First-principles data

Compound, Space group, Case, Method, Result
wurtzite-derived Mg2SbN3, Cmc21, -, "diffusion Monte Carlo on cohesion (with LDA's fixed nodes, against r2SCAN)", correction by diffusion Monte Carlo to the cohesive energy 0.06 eV per atom
CsMgMnBi₂, P4₂/mmc, -, r²SCAN, volume 35.0 Å³ per atom
Mn₂TiSi, P4/mmm, -, r²SCAN, largest atomic moment 2.14 μB; magnetisation 0.73 T; size of the spin polarisation at Fermi level 46 %
BaLaNbVO₆, R3̄, (112̄0) facet, r²SCAN, surface energy 1.27 J/m²
PbSnSe2, R-3m, -, r2SCAN+rVV10, magnetic moment 0.00 μB per atom
Ni2CrO5, I41/amd, -, HSE06, magnetic moment 0.00 μB per atom
Rb₂CaMn₄P₄, I4/mmm, -, HSE06, calculated band gap 1.05 eV
AcNi₂Ge, R3̄m, "(0001) facet, spin-unpolarized", r²SCAN, surface energy 1.24 J/m²
SrHfSnS₅, P2₁/m, -, r²SCAN, formation energy -1.45 eV per atom
Mn₄N₃, R3̄m, -, r²SCAN, largest atomic moment 3.29 μB; magnetisation 0.00 T; size of the spin polarisation at Fermi level 0.00 %; lead of parallel spins over the best other order -200 meV per magnetic atom
Nb₅Co₃, P4/mmm, -, r²SCAN, volume 15.5 Å³ per atom
Li₄BeSe₃, I4₁/a, (101) facet, r²SCAN, surface energy 0.26 J/m²
Pt₂F₇, C2/c, -, r2SCAN+rVV10, density 7.26 g/cm³; cohesive energy 3.41 eV/atom
Ag₂CoGe₂Te₅, P3̄, -, r2SCAN+rVV10, volume 25.0 Å³ per atom
chromium(III) vanadate, Cc, transition: Curie, "r2SCAN+U fit to orders, Monte Carlo", Curie temperature by the fit to orders 66 K
MnFeRu2, Ama2, -, r²SCAN, largest atomic moment 3.47 μB; magnetisation 0.03 T; size of the spin polarisation at Fermi level 14 %; lead of parallel spins over the best other order -245 meV per magnetic atom